KZnN3O6 (#146), with the lattice vectors of KCdN3O6; PBEsol (remark: doubtful: a control may not isolate what it is meant to, or may not be quite as described); C44 8.27 GPa
Mo3VS8 (#63); HSE06 (remark: doubtful: it includes the strain energy of another functional's geometry); formation energy from the elements -0.93 eV per atom
C10H12As2O4 (#2); HSE06+D3; cell volume per atom 11.2 Å³ per atom
Ta2W2Cu (#139); HSE06; bulk elastic modulus 239 GPa
C6H8O4 (#1); HSE06+D3; first-shell O bond distance (max.) 1.434 Å
CoGe2F6 (#2); evGW0@r²SCAN; theoretical band gap 6.26 eV
FeSi-type RhSn; r2SCAN; electronic DOS in a window of about ±0.2 eV centered on the Fermi energy 0.273 states/eV per atom
PbNbNO2 (P4/mmm), at 6 GPa; PBEsol; cell volume per atom 12.8 Å³ per atom